DFT results

With r2SCAN meta-GGA, we obtain for a Ga atom (neighbours O at 1.84, 1.89 and 1.92 Å; H at 1.52 Å; nearest metal Zn at 2.87 Å; 1.52 Å from the defect) at an O vacancy holding two H (charge 0; as two H on metals; the missing O was bonded to 3 Ga; nearest metals Ga at 1.9 Å, Ga at 2.1 Å, Ga at 2.6 Å, Ga at 3.0 Å and Ga at 3.4 Å) in amorphous Ga-Zn-O with Ga:Zn = 5:1 (remark: such values missed their lab check; a learned potential made the glass) a quadrupole coupling C_Q of ⁷¹Ga of -28.7 MHz and a field-gradient asymmetry η of 0.52.